Computed values

We ran GFN1-xTB (tight binding) on Ti₃MoCN₃ (Amm2, No. 38) (-3% equibiaxial strain in (001)) and found that its energy relative to the unstrained structure is 14.69 meV per atom and its ⟨σ_∥⟩ (tension positive) is -4.747 GPa.
When CuNi₃Zn₄ (I4/mmm, No. 139) (+1.6% equibiaxial strain in (001)) is calculated with PET-OMat-S (machine-learned potential), the energy relative to the unstrained structure is 1.843 meV per atom and the ⟨σ_∥⟩ (tension positive) is 1.361 GPa.
When Y₂ScInN₄ (C2/m, No. 12) (+2% (100) biaxial strain, out-of-plane dimension fixed) is calculated with PET-MAD-S 1.6 (machine-learned potential), the energy relative to the unstrained structure is 13.41 meV per atom and the ⟨σ_∥⟩ (tension positive) is 7.784 GPa.
When AlBNP (P3m1, No. 156) (-2% equibiaxial strain in (0001)) is calculated with PET-OMat-S (machine-learned potential), the energy relative to the unstrained structure is 11.87 meV per atom and the ⟨σ_∥⟩ (tension positive) is -8.395 GPa.
When CsBiF₆ (R3̄, No. 148) (shear strain of +5.4% between the [11̄00] and [0001] directions) is calculated with PBEsol+D3, the energy relative to the unstrained structure is 0.620 meV per atom and the τ is 0.223 GPa.
When AgInTe2 (P-4m2) (+2.4% shear strain between [001] and [110]) is calculated with DFT (PBE), the energy relative to the unstrained structure is 1.045 meV per atom and the τ is 0.454 GPa.
When NaBiS₂ (I4₁/amd, No. 141) (uniaxially strained by +2.4% along [100]) is calculated with DFT (LDA), the energy relative to the unstrained structure is 5.395 meV per atom and the σ (uniaxial, tension positive) is 3.214 GPa.
When MoMn₅Ir₂ (Amm2, No. 38) (-0.8% equibiaxial strain in (010)) is calculated with MACE-MPA-0 (machine-learned potential), the energy relative to the unstrained structure is 1.335 meV per atom and the ⟨σ_∥⟩ (tension positive) is -2.177 GPa.
We ran SevenNet-0 (machine-learned potential) on GeSi2N4 (Imma) (+1.6% biaxial strain in the (001) plane, other dimensions held) and found that its energy relative to the unstrained structure is 9.076 meV per atom and its ⟨σ_∥⟩ (tension positive) is 9.646 GPa.
When matlockite (PbFCl) (-3% equibiaxial strain in (100)) is calculated with DFT (PBEsol), the energy relative to the unstrained structure is 9.204 meV per atom and the ⟨σ_∥⟩ (tension positive) is -2.570 GPa.
When In2TeSe (P-6m2) (+3% biaxial strain in the (0001) plane) is calculated with DFT (LDA), the energy relative to the unstrained structure is 11.88 meV per atom and the ⟨σ_∥⟩ (tension positive) is 1.938 GPa.
When Cd₄SSe₂Te (P3m1, No. 156) (-1% equibiaxial strain in (0001)) is calculated with DFT (r2SCAN), the energy relative to the unstrained structure is 1.760 meV per atom and the ⟨σ_∥⟩ (tension positive) is -0.829 GPa.
When ordered Ge₀.₁₂₅Si₀.₈₇₅ (R3, No. 146) (-3% equibiaxial strain in (0001)) is calculated with DFT (PBEsol) (remark: doubtful), the energy relative to the unstrained structure is 19.81 meV per atom.
We ran MACE-MPA-0+D3(BJ) (machine-learned potential) on LaAlO₃ (Imma, No. 74) (+3.6% equibiaxial strain in (001)) and found that its energy relative to the unstrained structure is 34.09 meV per atom and its ⟨σ_∥⟩ (tension positive) is 13.05 GPa.
When AlIn5As6 (Cm) (+2% uniaxial strain along [010], other dimensions held) is calculated with PBE+D3(BJ), the energy relative to the unstrained structure is 3.229 meV per atom and the σ (uniaxial, tension positive) is 1.860 GPa.
When hcp Mg (P63/mmc) (+2.25% uniaxial strain along [11-20]) is calculated with MACE-MPA-0 (machine-learned potential), the energy relative to the unstrained structure is 1.494 meV per atom and the σ (uniaxial, tension positive) is 0.890 GPa.